DFT (PBE) gives GeSi2O6 in C222, orthorhombic ((001)-plane biaxial strain: -1.5%) a mean electron mass of 0.54 m_e.